First-principles data

With optB88-vdW, we obtain for neutral antisite nickel on the bismuth sublattice in NiPtBi₂O₈ (space group P2/m) (supercell size: 24 atoms, reference: pure elements) (remark: doubtful: it includes the strain energy of another functional's geometry) an E_f of 1.43 eV.

Calculations on a neutral palladium monovacancy in ZrPdSn (space group P6₃/mmc) (supercell size: 36 atoms, reference: pure elements) with BEEF-vdW (remark: doubtful: it includes the strain energy of another functional's geometry) yield an E_f of 1.51 eV.

With PET-OMAD-S (machine-learned potential), we obtain for the neutral hydrogen interstitial in Hf₄ZrC₅ (space group I4/mmm) (supercell size: 50 atoms, reference: pure elements) an E_f of 0.40 eV.

With r²SCAN+D3(BJ)-ATM+SOC, we obtain for a neutral mercury monovacancy (site 2 of 3) in HgZnSSe (space group Cm) (supercell size: 48 atoms, reference: pure elements) (remark: doubtful: it includes the strain energy of another functional's geometry) an E_f of 1.61 eV.

Calculations on a neutral nitrogen monovacancy (site 1 of 4) in In₅AlN₄As₂ (space group P3m1) (supercell size: 36 atoms, reference: pure elements) with r2SCAN yield an E_f of 0.93 eV.

Calculations on neutral antisite gallium on the selenium sublattice in TlSe-type InGaSe₂ (supercell size: 32 atoms, reference: pure elements) with r2SCAN yield an E_f of 2.87 eV.

Calculations on a neutral rhodium monovacancy (site 1 of 3) in Rh₅NiAl₄ (space group P4/mmm) (supercell size: 40 atoms, reference: pure elements) with SevenNet-l3i5 (machine-learned potential) yield an E_f of 1.88 eV.

With r2SCAN, we obtain for a neutral lead monovacancy in Cs₂AgPbCl₆ (space group I4/m) (supercell size: 40 atoms, reference: pure elements) (remark: doubtful) an E_f of 3.96 eV.

With BEEF-vdW, we obtain for a neutral Cu vacancy (4-fold site) in Ca2Cu3ZnGe4 (space group P-4m2) (30-atom cell, from the pure elements) (remark: doubtful: it includes the strain energy of another functional's geometry) an E_f of 0.95 eV.

With SCAN+rVV10, we obtain for a neutral Mo vacancy (site 2 of 4) in MoO3 (space group P1) (32-atom cell, Mo-rich) (remark: doubtful: it includes the strain energy of another functional's geometry) an E_f of 11.96 eV.

With HSE06, we obtain for neutral antisite scandium on the rhodium sublattice in Sc₅Rh₂Au (space group Fmmm) (supercell size: 32 atoms, reference: pure elements) (remark: doubtful: it includes the strain energy of another functional's geometry) an E_f of 4.17 eV.

Calculations on neutral antisite lithium on the copper sublattice in KLiCu₂Cl₄ (space group I222) (supercell size: 32 atoms, reference: pure elements) with r²SCAN+D3(BJ) yield an E_f of -2.63 eV.